Simulation summary

* interstitial H in amorphous In-Ga-Zn oxide (In:Ga:Zn = 1:1:4), mean over sites: DFT-HSE06 (remark: a learned potential made the glass; not checked against measurements) lowest single-hop barrier for proton transfer to another O, charge +1 0.63 eV
* Pca2₁ HfO2 with 12.5% Ce on the cation sites, ε_biax = +2%, (111) film, one Hf28Ce4O64 SQS, monodomain, axes: 1 long, 3 along P (P = 0 in fluorite): DFT-r2SCAN (remark: not checked against measurements) piezoelectric coefficient e33 -1.68 C m⁻², piezoelectric coefficient e31 -3.23 C m⁻², piezoelectric coefficient e32 -1.79 C m⁻², piezoelectric coefficient e15 -0.53 C m⁻², piezoelectric coefficient e24 0.54 C m⁻²
* CH3Br on Si-terminated NbSi2(10-12): optB88-vdW//rev-vdW-DF2 (remark: the same calculation in rev-vdW-DF2 missed its lab check) E_ad (negative = bound) -0.53 eV, formation energy (gas-phase references: CH4, HBr, H2) 0.20 eV
* amorphous In-Ga mixed oxide with a molar In-to-Ga ratio of 1:1, O atom (neighbours Ga at 1.83 Å (which has 4 O), In at 2.05 Å (5 O), In at 2.19 Å (6 O); 2.9 Å from the defect) at an O vacancy (charge 0; the missing O was bonded to 3 In; nearest metals In at 1.7 Å, In at 1.9 Å, In at 2.6 Å, Ga at 3.4 Å and Ga at 3.5 Å): r²SCAN ΔSCF (remark: not checked against measurements; a learned potential made the glass) O 1s core-level shift (CLS) from the mean O binding energy in the pristine film -0.21 eV
* (001)-oriented SrRuO3/P4mm-BaTiO3/SrRuO3 heterostructure with SrO-terminated electrodes under short-circuit boundary conditions, 17 cation planes thick, ending in TiO2, at -2.2% biaxial strain, cubic perovskite SrRuO3 strained to fit the film, abrupt single-domain model, at the interface that the polarization points away from: r²SCAN+rVV10 (remark: not checked against measurements) areal density of contacts between titanium in the film and oxygen in the electrode 6.6 per nm², smallest interatomic separation between film-side Ti and electrode-side O 2.08 angstrom, mean contact distance between the film's titanium and the electrode's oxygen atoms 2.08 angstrom, areal density of contacts between oxygen in the film and strontium in the electrode 26.6 per nm², smallest interatomic separation between film-side O and electrode-side Sr 2.65 angstrom, mean contact distance between the film's oxygen and the electrode's strontium atoms 2.65 angstrom
* O vacancy near the amorphous HfO2/amorphous InGa3Zn2O8 interface, 6.3 Å into the amorphous InGa3Zn2O8 from interface 2, total charge +2, reaction: H in the O vacancy + H on a nearby anion → the vacancy + H2: r²SCAN + transition-state theory with a kT/h prefactor (remark: one path at one site in one model; may include a change elsewhere in the stack; not checked against measurements) log10 of the ZPE-corrected forward rate constant in s⁻¹ at 125 °C -14.9, log10 of the ZPE-corrected forward rate constant in s⁻¹ at 400 °C -3.3, log10 of the ZPE-corrected reverse rate constant in s⁻¹ at 125 °C 9.2, log10 of the ZPE-corrected reverse rate constant in s⁻¹ at 400 °C 10.9
* clean (0001) surface of ruthenium, reaction RuCp2 → C10H9Ru* + H* (by C-H scission; RuCp2 = bis(cyclopentadienyl)ruthenium) at a full inhibitor layer of butanethiol (bound by BuSH → C4H9S* + ½ H2; 5.7 per nm²), less one molecule per cell,, in-plane cell area 1.57 nm²: optB88-vdW//r²SCAN+rVV10 (remark: not checked against measurements) reaction energy with the products still adsorbed, referenced to the separated reactants 0.37 eV
* bare Mo(110), reaction MoCl5 → MoCl4* + Cl* at a full inhibitor layer of butylphosphonic acid (bound by BuPO3H2 → PC4H10O3* + ½ H2; 5.9 per nm²), less one molecule per cell,, 1.54 nm² cell: r²SCAN+rVV10 (remark: not checked against measurements; an unconfirmed saddle; the inhibitors move aside, over an unknown barrier; the reference layer relaxed to a lower form) transition-state energy relative to the separated reactants -0.94 eV
* CdPd3O4 (Pm-3n, No. 223), cell and coordinates from the r²SCAN meta-GGA: r²SCAN + Boltzmann transport with a constant mean free path (remark: this method missed its lab check; it has a gap, or nearly one, in some functional, so may be no metal; the mean Hall coefficient's sign depends on the scattering that is assumed; the bands' parts of the mean Hall coefficient nearly cancel, so unequal scattering could change even its sign) ordinary Hall coefficient R_0 in the weak-field limit at 295 K (negative for electron-like carriers) -5.28 ×10⁻¹⁰ m³/C
* β-Si3N4(0001) with surface densities of 6.0 nm⁻² for NH2 and 6.0 nm⁻² for NH, band of the antisymmetric Mo-F stretch of F bonded to Mo (mixed with the motion of the slab's own bonds; the higher in wavenumber of 2 such; 2 modes per cell) at the reacting site after the step N-MoF5* + NH3 → N-MoF4(NH2)* + HF (earlier: MoF6 binds at N-H and loses F as HF; one surface proton had also moved), 1.5 nm² per periodic cell: r²SCAN+rVV10 (remark: such values missed their lab check in r2SCAN+rVV10; the product may have lower forms; less sure, as it couples to atoms that were held) intensity-weighted average harmonic wavenumber 549 cm^-1
* low-density a-InGaZnO4 (ρ = 4.75 g/cm³), In atom (bonded to 5 O; 2.72 Å from the defect) at interstitial H (charge -1; as a hydroxyl; nearest metals Zn at 2.5 Å, In at 2.7 Å, In at 2.7 Å, Ga at 2.9 Å and Ga at 3.6 Å): LAK on r²SCAN geometries (remark: such values missed their lab check, which had only other elements; a learned potential made the glass; it may ionize in a larger cell; metals trap two of the electrons, and in HSE06 such forms are almost never as stable as charge +1) C_Q(¹¹⁵In) -310 MHz
* gas-phase reaction ZrMe → Zr + Me: r²SCAN-D4//PBE0-D3(BJ) (remark: not checked against measurements; a ground state's spin is unsure; spin-orbit coupling is treated only roughly) enthalpy of bond dissociation at 298 K 253.9 kJ/mol
* gaseous TaCl3(OEt)⁺, singlet, cation of: trichloro(ethoxo)tantalum: ωB97X-D3(BJ) charge on the Ta atom from Hirshfeld population analysis (HPA) 0.83 e, Hirshfeld partial charge on each chlorine atom 0.01 e, stockholder (Hirshfeld) charge on the EtO ligand 0.14 e
* Al,Ga-codoped polar orthorhombic (Pca2_1) Hf0.5Zr0.5O2 with Al on 3.12% and Ga on 3.12% of the cation sites and compensating vacancies on 1.56% of the O sites, σ = 0, single SQS configuration, Hf15Zr15AlGaO63: DFT (LDA) mean static k value at fixed strain 25.0, low-frequency dielectric constant along [100], the long axis, at constant strain 21.0, strain-clamped static dielectric constant ε_bb 25.4, static dielectric tensor component ε_33 at fixed strain, with 3 along the polar axis c 28.7
* post-reaction complex of the ligand exchange HfCl4 + Si2H6 → HfHCl3 + SiH3SiH2Cl in the gas phase, spin multiplicity 1: r²SCAN-D4//ωB97X-D3(BJ) (remark: not checked against measurements) relative enthalpy at 298 K (vs. separated reactants) 95.9 kJ/mol
* the gas-phase reaction Ru(CO)4(PEt3) → Ru(CO)3(PEt3) + CO: ωB97M(2)//PBE0-D3(BJ) (remark: this method missed its lab check) enthalpy of bond dissociation at 298 K 150.0 kJ/mol
* gas-phase dissociative electron attachment e⁻ + styrene → Ph⁻ + C2H3: B2GP-PLYP-D3(BJ)//ωB97X-D3(BJ) (remark: not checked against measurements) thermodynamic threshold (T = 0 K) 3.90 eV
* dissociative electron ionisation of an isolated HfF2Cl molecule into HfFCl⁺, atomic fluorine and 2 outgoing electrons: CCSD(T)//ωB97X-D3(BJ) (remark: not checked against measurements) thermodynamic threshold (T = 0 K) 14.39 eV
* an isolated pair of neutral Na and Cd atoms, lowest electronic state found, relative to the separate atoms: scalar-relativistic MP2 (remark: not checked against measurements) two-body interaction energy at 0.2 Å separation 9638.9 eV, two-body interaction energy at 0.25 Å separation 5922.4 eV, two-body interaction energy at 0.3 Å separation 3893.1 eV, two-body interaction energy at 0.35 Å separation 2711.4 eV, two-body interaction energy at 0.4 Å separation 1949.5 eV, two-body interaction energy at 0.45 Å separation 1411.3 eV
* baddeleyite-type HfO2, substitutional Si on the Hf site, charge -1, spin 1/2, about C1 symmetry, nucleus: O with 3 Hf at 2.05 to 2.15 Å, 2.74 Å from the atom with the most spin: r²SCAN on HSE06 geometries (remark: in a test radical the isotropic part was over 25% off the all-electron value) isotropic hyperfine parameter a for ¹⁷O -32.2 MHz, ¹⁷O anisotropic hfi parameter (A∥ − a)/2 -2.95 MHz
* TiSi2 (Fddd), Ni on Ti's site, with a the shortest axis and c the longest: DFT-r2SCAN (remark: not checked against measurements) formation energy relative to the most stable Ni site in the extreme Ti-rich limit, where a native defect has zero formation energy 1.82 eV, formation energy relative to the most stable Ni site in the extreme Si-rich limit, where a native defect has zero formation energy 0.00 eV, formation energy relative to the most stable Ni site, at the midpoint of the chemical potential range 0.00 eV
* reaction Ti(CH3CH(CH2)CH3)CpCl2* → Ti(CH3C(CH2)CH3)CpCl2* + H* on Al-terminated Al3Ti(110): harmonic transition-state theory on r²SCAN+rVV10//rev-vdW-DF2 (remark: the same calculation in rev-vdW-DF2 missed its lab check on barriers; the barrier may be too low, as DFT didn't follow the whole path) log10 k_f(200 °C) in s⁻¹ 5.5, log10 k_f(300 °C) in s⁻¹ 6.8, log10 k_f(400 °C) in s⁻¹ 7.7, log10 of the reverse rate constant in s⁻¹ at 300 °C, per site at unit coverages 10.3
* a vacancy of Si in free-standing monolayer MoSi2N4: rev-vdW-DF2 (remark: a carrier spreads over the cell; not checked against measurements) formation energy when neutral (from diamond-structure Si) 9.20 eV
* α-cristobalite SiO2(101) with 4.9 Q³ silanols/nm², Ti atom (in C12H33N4Ti; bonded to 4 N, and to O of the surface) of reacted Ti(NEtMe)4 (turned into C12H33N4Ti (with H from the slab, on O)), θ = 0.61 nm⁻²: r²SCAN ΔSCF on r²SCAN+rVV10 geometries (remark: not checked against measurements; other products may be lower; less sure for a transition metal in a compound) core-level Ti 2p3/2 binding-energy shift (relative to Ti bonded to 4 N in gaseous Ti(NEtMe)4) 0.97 eV, initial-state part of the Ti 2p3/2 shift (relative to Ti bonded to 4 N in gaseous Ti(NEtMe)4) 1.68 eV, final-state (screening) part of the Ti 2p3/2 shift (relative to Ti bonded to 4 N in gaseous Ti(NEtMe)4) -0.71 eV
* Co(CH2CHCH)(CO)3* on Co/Si-terminated CoSi(100): RPBE//rev-vdW-DF2 (remark: the same calculation in rev-vdW-DF2 missed its lab check) reaction energy to form it from solid cobalt and gaseous CH4, H2O and H2 9.38 eV
* aq. reaction forming Si(OH)3(NH2) plus SiH3(NHSiH3) from NH3 plus Si(OH)3(N(SiH3)2), pure water as a continuum only, non-dissociated solutes at 1 mol/L: PBE0-D3(BJ)/SMD//B3LYP-D4 (remark: checked against only a few measurements) Δ_rG(25 °C) 5.0 kJ/mol
* decomposition of chemisorbed or physisorbed SiHI3 to surface-bound SiI3 and H on Ni/Si-terminated NiSi(111): rev-vdW-DF2 (remark: further bonds break past the saddle) TS Si···H distance (bond cleavage) 1.61 angstrom, abs(ν_imag) at the TS, rigid slab 90 cm^-1, net Bader charge on the adsorbate in the activated complex -0.10 e, ZPVE correction to the forward barrier height -0.01 eV
* amorphous La2O3 on amorphous SiO2, interface no. 2: DFT-r2SCAN (remark: one small model of the interface; the same calculation in HSE06 missed its lab check) valence band offset, VBM of amorphous La2O3 minus VBM of amorphous SiO2 2.04 eV, CBO, CBM of a-SiO2 minus CBM of a-La2O3 0.59 eV
* Si(111), with one H on each top Si atom, etch step (*Si)GeH2F + HCl(g) → *SiH + GeH2ClF(g) (HCl breaking the last Ge-Si back bond), 1.15 nm² cell: r²SCAN+rVV10 (remark: its k-points omit Γ, so the gap may be too wide) position of the slab's highest filled level prior to reaction, with the vacuum level set to zero -5.24 eV, energy of the lowest unoccupied state of the initial slab, referenced to vacuum -3.81 eV, highest occupied eigenvalue of the reacted slab, referenced to the vacuum level, with no gas-phase products present -5.05 eV
* single Ru adatom on bare CoSi2(111), ending in a Si-Co-Si trilayer: r²SCAN+rVV10 (remark: functionals disagree on its spin) d(ad–Si), shortest, most stable site 2.33 angstrom, adatom z coordinate at its ground-state site, with the clean surface's topmost atom at z = 0 0.75 angstrom, Bader charge at the most stable site -0.61 e, unsigned Hirshfeld spin moment of the adatom in its ground-state adsorption site 1.08 μ_B
* In-Ga-Zn oxide (amorphous, 1:3:2 metal atomic ratio), O atom (bonded to 3 Ga at 1.87 to 1.96 Å), pristine, quenched model 7: r²SCAN with semicore states (remark: such values missed their lab check; a learned potential made the glass) C_Q (e²qQ/h) of ¹⁷O 4.80 MHz
* Sc3RhC4 (Immm, No. 71), r2SCAN-relaxed structure, a < b < c: DFT-HSE06 (remark: the lattice has imaginary phonons at 295 K in one or more functionals) G/A (ballistic) across (111) 0.476 ×10¹⁵ S/m²